DFT results

When InSbSeTe2 (space group R-3m) (R-3m order with 0% unlike pairs) is calculated with r2SCAN+D3(BJ), the energy relative to the R-3m order with 33% unlike pairs is 7.546 meV/atom.